Simulation summary

Q: What does PBE0-D3(BJ)/SMD//B3LYP-D4 with no outer waters and a literature proton hydration energy give for the aqueous equilibrium [AsCl2(OH)] + H2O ⇌ [AsCl2(OH)2]⁻ + H⁺ (remark: the same calculation in ωB97M-V/SMD missed its lab check; the method's mean absolute error on like measurements is 4.1 log units)?
A: The ionisation constant pKa at 25 °C is 3.2.

Task: estimate the CCSD(T)//ωB97X-D3(BJ) result for the abstraction SiF4(g) + H(g) → SiF3(g) + HF(g) (remark: the same calculation in ωB97M-V missed its lab check on activation energies).
Answer: ΔH‡ (298 K, doublet path, vs. separated reactants) 195.0 kJ/mol

Q: What does r²SCAN+rVV10 give for the reaction O-Co(C5H5)* + H2O + H2O → O-Co(OH)* + CpH + H2O (co-reactant's ligand exchange; following O-H* + CoCp2 → O-Co(C5H5)* + CpH; the grafted Co is bonded to one O and one OH of the surface) on hydroxylated (101) surface of α-cristobalite SiO2, 4.9 OH nm⁻², all single silanols (1.63 nm² surface cell) (remark: the reference surface isn't in its lowest form; the reference surface relaxed to a lower form)?
A: The q_Bader of the reacting Co atom at the TS is 1.09 e.

Task: estimate the HSE result for orthorhombic (oIII, Pca2_1) Hf0.25Zr0.75O2 with 6.25% of its oxygen sites left vacant without charge compensation (zero stress, one Zr24Hf8O60 special quasirandom structure (SQS)) (remark: not checked against measurements).
Answer: mean static k value at fixed strain 24.0, average ion-clamped dielectric constant ε∞ 5.49, low-frequency dielectric constant along [100], the long axis, at constant strain 20.6, ε22^S (static) 25.5 and clamped static relative permittivity along the polar axis c 26.0

Q: What does r²SCAN give for an O atom (bonded to 2 Ga and 1 Zn; 2.80 Å from the defect) at an O vacancy holding one H (charge -1; as H on metal; the missing O was bonded to 1 In and 2 Ga; nearest metals Ga at 2.0 Å, In at 2.1 Å, Ga at 2.2 Å, Ga at 2.6 Å and Ga at 3.4 Å) in amorphous In-Ga-Zn oxide (In:Ga:Zn = 2:3:1) (remark: not checked against measurements; a learned potential made the glass; it may ionize in a larger cell; metals trap two of the electrons, and in HSE06 such forms are almost never as stable as charge +1; without the cell's charged background, about 0.2 eV higher per unit of positive charge; with the core hole its sign may differ)?
A: The initial-state contribution to the O 1s binding energy shift from the average over O atoms in the defect-free film is -0.30 eV and the change in the atom's initial-state O 1s binding energy on introducing the defect is 0.05 eV.

Task: estimate the LAK on r²SCAN geometries result for an In atom (neighbours O at 2.07, 2.11, 2.12, 2.20 and 2.37 Å; nearest metal Zn at 3.02 Å; 2.43 Å from the defect) at an O vacancy (charge +1; the missing O was bonded to 4 In; nearest metals In at 1.9 Å, In at 2.2 Å, In at 2.3 Å, In at 2.4 Å and Ga at 3.4 Å) in amorphous InGaZnO_x (In/Ga/Zn molar ratio 3/1/2) (remark: not checked against measurements; a learned potential made the glass; it may ionize in a larger cell; the isotropic part lacks core polarization).
Answer: ¹¹⁵In isotropic hyperfine coupling constant 237 MHz, A_min(¹¹⁵In) (hyperfine principal value of smallest magnitude) 224 MHz, principal hyperfine parameter Aii of ¹¹⁵In (second largest in magnitude) 226 MHz and largest-magnitude principal value of the ¹¹⁵In hyperfine tensor 260 MHz

Q: What does DLPNO-CCSD(T)/CBS//B3LYP-D4 plus ωB97M-V/SMD solvation with no outer waters give for the aqueous half-reaction [SnF2(OH)4]²⁻ + 2 H⁺ + 2 e⁻ ⇌ [SnF2(OH)2]²⁻ + 2 H2O (remark: the same calculation in ωB97M-V/SMD missed its lab check; the method's mean absolute error on like measurements is 0.29 V)?
A: The standard redox potential (vs. SHE) is -0.16 V.

Q: What does CCSD(T) with measured sublimation enthalpies give for the reaction Rh(Me-amd)(CO)2(g) + NH3(g) → Rh(s) + 3 HCN(g) + 2 CO(g) + 5/2 H2(g) + CH4(g) (Me-amd: N,N'-dimethylacetamidinate)?
A: The enthalpy of reaction at 298 K is 3.78 eV.

Task: estimate the PBEsol + transition-state theory with r²SCAN vibrations result for the Si vacancy on Si/Ti-terminated C49 TiSi2(001) (ideal cut) (remark: the same calculation in r2SCAN missed its lab check on pure metals' adatoms; this ideal face wouldn't be stable in equilibrium).
Answer: log10 of the single-defect diffusivity in the [100] direction in cm² s⁻¹ at 300 °C -10.9, log10 of the surface mass-transport diffusivity δD (cm³/s) at 100 °C along [100], stoichiometric crystal -37.2, log10 of the surface mass-transport diffusivity δD (cm³/s) at 300 °C along [100], stoichiometric crystal -27.7 and log10 of the surface mass-transport diffusivity δD (cm³/s) at 400 °C along [100], stoichiometric crystal -25.1

Task: estimate the HSE06 on r²SCAN geometries result for an O atom (bonded to 3 Ga; 1.85 Å from the defect) at interstitial H (charge +1; as a hydroxyl; nearest metals Ga at 2.3 Å, Zn at 2.4 Å, Ga at 2.5 Å, Zn at 2.7 Å and Ga at 2.9 Å) in amorphous InGaZnO_x (In/Ga/Zn molar ratio 1/2/1) (remark: such values missed their lab check; a learned potential made the glass; the sign means little, as η is near 1).
Answer: C_Q(¹⁷O) -4.56 MHz

Task: estimate the optB88-vdW//r²SCAN+rVV10 result for the reaction Hf(NMe2)4 → C8H23HfN4* + H* (by C-H scission; Hf(NMe2)4 = tetrakis(dimethylamido)hafnium) at a full inhibitor layer of thiophene (bound by thiophene → C4H3S* + ½ H2; 4.7 per nm²), less one molecule per cell, on bare Cu(111) (1.48 nm² cell) (remark: not checked against measurements).
Answer: ETS relative to the separated reactants 0.21 eV and activation energy Ea referenced to the adsorbed state 1.23 eV

Task: estimate the scalar-relativistic PBE0 result for an isolated neutral Li–Zn atom pair (pair energy minus the sum of the isolated-atom energies, lowest state found) (remark: not checked against measurements).
Answer: energy relative to the separated atoms at R = 1.3 Å 7.111 eV, energy relative to the separated atoms at R = 1.4 Å 5.258 eV, energy relative to the separated atoms at R = 1.5 Å 3.900 eV, energy relative to the separated atoms at R = 1.6 Å 2.898 eV, energy relative to the separated atoms at R = 1.8 Å 1.627 eV and energy relative to the separated atoms at R = 2 Å 0.766 eV